{"formula": "Si(100)-(2×1) with one OH and one H on each dimer, all OH on the same side of the dimer row", "case": "etch step (*Si)2(*SiH)Si(OH) + H2O(g) → (*Si)2Si(OH)2 + *SiH2 (H2O breaking the Si-Si dimer bond), 1.18 nm² supercell", "xc": "r²SCAN+rVV10", "bond length of the newly formed Si–O bond in the product state [Å]": 1.65, "bond length of the newly formed Si–H bond in the product state [Å]": 1.48}
{"formula": "a-SiO2 (4.1 OH/nm²)", "case": "reaction O-H* + HfCpCl3 → O-Hf(C5H5)Cl2* + HCl (HfCpCl3 = trichloro(cyclopentadienyl)hafnium) at a full inhibitor layer of acetic acid (bound by AcOH + OH* → C2H3O2* + H2O; 3.4 per nm²), 1.45 nm² supercell, gas pressure 10 Pa", "xc": "transition-state theory on HSE06-D3(BJ)//r²SCAN+rVV10", "remark": "not checked against measurements; an unconfirmed saddle; one patch of a glass that a learned potential made; the slab has a lower form; with estimated vibrations", "log10 of the rate constant from the adsorbed state in s⁻¹ at 250 °C": -3.0}
{"formula": "O at the (11-21)[1-100] symmetric tilt grain boundary of hcp Ru", "case": "most stable site, solute coverage of 1 atom per 0.84 nm²", "xc": "r²SCAN", "nearest Ru neighbour distance from the O solute [Å]": 1.92, "net Bader charge of the O solute [e]": -0.99, "Voronoi atomic volume of segregated O [Å3]": 9.7}
{"formula": "the gas-phase dissociation InH2(AsH3)⁺ → InH2⁺ + AsH3", "xc": "ωB97M-V//ωB97X-D3(BJ)", "remark": "not checked against measurements", "dissociation energy at 0 K [eV]": 1.03}
{"formula": "adsorbed BH3 on a bare monoclinic ZrO2 (-111) surface", "case": "non-dissociative adsorption, θ = 0.75 nm⁻²", "xc": "RPBE-D3//r²SCAN+rVV10", "remark": "not checked against measurements", "energy of adsorption from half an isolated B2H6 molecule [eV]": -1.06}
{"formula": "bare TiSi2 (001) substrate (C54 phase)", "case": "surface Ti atom (bonded to 8 Si, and to C of the adsorbate; level with the adsorbate-free surface's top heavy atom) beside reacted SiHMe3 (split into C3H9Si (on Si and Ti) and H (on Si and Ti)), adsorbed at an areal density of 0.64/nm²", "xc": "RPBE ΔSCF on r²SCAN+rVV10 geometries", "remark": "its lab check passed, but had no case like this; the thin slab distorts; the surface is metastable, as it has a lower form; other products may be lower", "titanium 2p3/2 core-electron binding energy shift (ΔCEBE) from the same level in the substrate [eV]": 0.54}
{"formula": "monoclinic IGZO", "sg": "P2/m", "case": "pair made of a zinc-site vacancy and a zinc-site vacancy (V_Zn–V_Zn), Ga and Zn ordered in rows, charge -1, spin 1/2, about C1 symmetry, nucleus: Ga with 4 O at 1.83 to 1.88 Å, 3.96 Å from the atom with the most spin", "xc": "PBEsol on HSE06 geometries", "remark": "the isotropic part lacks core polarization", "gallium-69 contact hyperfine constant [MHz]": -0.79, "Ga-69 dipolar hyperfine constant A_dip (A∥ = A_iso + 2A_dip) [MHz]": 0.46}
{"formula": "NH2 adsorbed on the clean Mo(110) surface", "case": "non-dissociative adsorption, θ = 0.89 nm⁻²", "xc": "vdW-DF2", "min. d(N–Mo), adsorbate N to surface Mo [Å]": 2.23}
{"formula": "hydrogen transfer from adsorbed CHNH2 to the N-terminated ε-TaN(10-11) surface to form adsorbed CHNH", "xc": "RPBE//rev-vdW-DF2", "remark": "not checked against measurements", "reaction energy relative to isolated adsorbed species, without coadsorbate interactions [eV]": -1.13}
{"formula": "In-Ga-Zn oxide (amorphous, 3:1:1 metal atomic ratio)", "case": "In atom (bonded to 5 O and 1 H; to 6 O without the defect; 1.83 Å from the defect) at an O vacancy holding one H (charge -1; as H on metal; the missing O was bonded to 3 In; nearest metals In at 1.8 Å, In at 2.0 Å, In at 2.5 Å, Zn at 2.6 Å and In at 3.6 Å)", "xc": "r²SCAN", "remark": "such values missed their lab check, which had only other elements; a learned potential made the glass; metals trap two of the electrons, and in HSE06 such forms are almost never as stable as charge +1", "¹¹⁵In NQCC (C_Q) [MHz]": 131, "asymmetry ηQ of the quadrupole coupling tensor": 0.56}
{"formula": "the aqueous cleavage of the Si-O bond of SiF3-OB(OH)2 (a cluster model of borosilicate glass) by water", "case": "3 further explicit waters, in pure water, associative path", "xc": "DLPNO-CCSD(T)/CBS//B3LYP-D4 plus ωB97M-V/SMD solvation", "remark": "this method missed its lab check", "G_rel of the product complex (25 °C, reference: infinitely separated reactants) [kJ/mol]": 7.2}
{"formula": "a-HfO2 (6.7 OH/nm²)", "case": "reaction O-H* + Hf(NMe2)4 → O-Hf(NMe2)3* + HNMe2 (Hf(NMe2)4 = tetrakis(dimethylamido)hafnium) at a full inhibitor layer of methanethiol (bound by MeSH + OH* → CH3S* + H2O; 3.3 per nm²), less one molecule per cell,, 1.19 nm² supercell, gas pressure 10 Pa", "xc": "transition-state theory on rev-vdW-DF2//r²SCAN+rVV10", "remark": "not checked against measurements; one patch of a glass that a learned potential made; with estimated vibrations", "log10 of the rate constant from the adsorbed state in s⁻¹ at 250 °C": 12.8, "log10 of the reaction probability per impingement at T = 250 °C": -0.1}
{"formula": "HfO2 (polar orthorhombic Pca2₁) doped with La on 6.25% of the cation sublattice and charge-balanced by vacancies on 1.56% of O sites", "case": "film orientation (111), +2% biaxial strain, Hf30La2O63 simulation cell, one quasi-random structure", "xc": "r²SCAN+rVV10", "effective coordination number around La": 6.5, "average bond length of La [Å]": 2.406, "effective coordination number around Hf": 6.5, "average bond length of Hf [Å]": 2.137, "effective coordination number around O": 3.3, "average bond length of O [Å]": 2.144}
{"formula": "orthorhombic Au3Zn", "sg": "Cmce", "case": "crystal structure from r²SCAN, lattice constants ordered c < b < a", "xc": "r²SCAN + SOC + Boltzmann transport with a constant mean free path", "remark": "the same calculation in r2SCAN missed its lab check", "ordinary Hall effect (OHE) coefficient in a weak a-axis magnetic field at 295 K (negative for electrons) [×10⁻¹⁰ m³/C]": 1.13, "295 K ordinary Hall coeff. (low field, B along b, − for electrons, + for holes) [×10⁻¹⁰ m³/C]": 5.88, "low-field ordinary Hall coeff. (295 K, B ∥ c, n-type negative) [×10⁻¹⁰ m³/C]": 6.90, "ordinary RH at 295 K (low-field limit, directional average, negative if electron-like) [×10⁻¹⁰ m³/C]": 4.64}
{"formula": "In at the coincidence interface of Cu(111) with O-terminated α-quartz SiO2(0001)", "case": "substituting for Cu 1.4 Å from the interface plane, one solute atom per 0.66 nm², matched at 4:1 surface cells, rotated by 0°, SiO2 strained by 2.8% and 2.8%", "xc": "r²SCAN", "remark": "not checked against measurements; an idealized interface, with no sites tried inside the SiO2", "E_seg vs. substitutional solute in bulk Cu (E_seg < 0: segregation favored) [eV]": -0.17}
{"formula": "amorphous Si3N4 with 4.3 NH2 and 4.3 NH per 100 Å² of surface", "case": "HfCl4 adsorbed on a full inhibitor layer of butyltrihydroxysilane (bound by Si(nBu)(OH)3 + NH2* → SiC4H11O3* + NH3; 3.4 per nm²), surface cell area 1.16 nm²", "xc": "transition-state theory on r²SCAN+rVV10", "remark": "not checked against measurements; it binds more strongly between the inhibitors; one patch of a glass that a learned potential made; rates may be too high at low temperature; the slab has a lower form; with estimated vibrations", "Arrhenius Ea for molecular desorption at 250 °C [eV]": 1.06, "base-10 logarithm of the Arrhenius A factor for non-dissociative desorption in s⁻¹ at 250 °C": 18.8, "log10 of the rate constant for non-dissociative desorption in s⁻¹ at 150 °C": 6.2, "log10 of the rate constant for non-dissociative desorption in s⁻¹ at 250 °C": 8.6, "log10 of the rate constant for non-dissociative desorption in s⁻¹ at 350 °C": 10.3}
{"formula": "near-interface V_O in a HfO2/SiO2/Si(001) heterostructure", "case": "site bound to 3 Hf in a-HfO2, 4.5 Å away from interface 2, the first between SiO2 and HfO2", "xc": "r²SCAN", "remark": "one site in one model; one charge is only metastable; the glass itself may hold the carrier; a nearby site is lower; a lower state of another sort isn't counted; not converged with the cell's size; a lower structure may be missing; the same calculation in HSE06 missed its lab check", "energy of the +2/+1 charge transition level above the valence-band maximum of silicon [eV]": 1.50}
{"formula": "orthorhombic Al3Ni", "sg": "Pnma", "case": "Ni-rich by 0.2 at.%", "xc": "PBEsol + transition-state theory with r²SCAN vibrations", "remark": "the same calculation in r2SCAN missed its lab check on diffusion in compounds; leaves out a mechanism that could be faster; a lower path may exist", "Ea of Ni net-transport diffusivity (not tracer) at 300 °C, ∥ c [eV]": 1.72, "log10 of the mass-transport (non-tracer) diffusion coefficient of Ni along the c axis in cm²/s at 100 °C": -26.3, "log10 of the mass-transport (non-tracer) diffusion coefficient of Ni along the c axis in cm²/s at 300 °C": -18.2, "log10 of the mass-transport (non-tracer) diffusion coefficient of Ni along the c axis in cm²/s at 400 °C": -16.0}
{"formula": "gas-phase dissociation Zn(OH)(Me-amd) → Zn(Me-amd) + OH", "case": "Me-amd: N,N'-dimethylacetamidinato", "xc": "B2GP-PLYP-D3(BJ)//ωB97X-D3(BJ)", "remark": "not checked against measurements", "BDE(0 K) [eV]": 4.25}
{"formula": "single N-for-O substitution in an amorphous oxide with cation composition In:Ga:Zn = 4:2:3", "case": "mean across sites", "xc": "DD-PBE0", "remark": "a learned potential made the glass; not checked against measurements, and a related check on crystals missed", "(+1/-1) thermodynamic transition level below the conduction band edge [eV]": 1.12, "(+1/-1) thermodynamic transition level above the valence band edge [eV]": 1.94}
{"formula": "cyclo[C(CH2CH3)(SiI)CHCHCHCH] adsorbed on Ni/Si-terminated NiSi(111)", "xc": "RPBE//rev-vdW-DF2", "remark": "the same calculation in rev-vdW-DF2 missed its lab check", "formation energy ΔEf with respect to gaseous CH4, SiH4, HI and H2 [eV]": 7.10}
{"formula": "clean Si(001)-(2×1)", "case": "reaction SiH3CH3(g) → SiH2CH3* + H* (dissociative adsorption) at neighbouring atoms of two dimers in one row (bare Ge and bare Ge), 2.36 nm² supercell", "xc": "transition-state theory on r²SCAN+rVV10", "remark": "this method missed its lab check on barriers; a state with two lone dangling bonds may have a lower, spin-polarized form", "log10 of the rate in s⁻¹ per unoccupied site for gas-phase reactant at 1 Torr crossing the barrier at 400 °C": 1.0, "log10 of the rate in s⁻¹ per unoccupied site for gas-phase reactant at 1 Torr crossing the barrier at 600 °C": 1.3, "log10 of the rate in s⁻¹ per unoccupied site for gas-phase reactant at 1 Torr crossing the barrier at 800 °C": 1.5, "log10 of the rate in s⁻¹ per unoccupied site for gas-phase reactant at 1 Torr crossing the barrier at 1000 °C": 1.7, "log10 of the rate constant in s⁻¹ from the adsorbed state at 400 °C": 8.0, "log10 of the rate constant in s⁻¹ from the adsorbed state at 600 °C": 8.9}
{"formula": "gaseous NbCl5(CO)", "case": "name: carbonylpentachloroniobium", "xc": "ωB97M-V//ωB97X-D3(BJ)", "Nb 4d character of the added electron's orbital in the geometry-optimised anion [%]": 62, "Cl 3p character of the added electron's orbital in the geometry-optimised anion [%]": 28, "excess-electron orbital weight outside the occupied free-atom shells (relaxed anion) [%]": 6, "r_rms of the extra electron's orbital in the relaxed anion [Å]": 1.8}
{"formula": "an isolated pair of neutral V and Co atoms", "case": "lowest electronic state found, relative to the separate atoms", "xc": "scalar-relativistic Hartree-Fock", "remark": "not checked against measurements", "E_int at R = 0.2 Å [eV]": 11408.6, "E_int at R = 0.25 Å [eV]": 6927.2, "E_int at R = 0.3 Å [eV]": 4434.8, "E_int at R = 0.35 Å [eV]": 2995.4, "E_int at R = 0.4 Å [eV]": 2120.2, "E_int at R = 0.45 Å [eV]": 1540.9}